Simulation summary

TlOCl (Pmmn), isolated sheet, 3L / HSEsol / electron affinity 6.39 eV
Ag8In3 (C2/m) / LDA / N(E) within ~0.4 eV of EF 0.278 states/eV per atom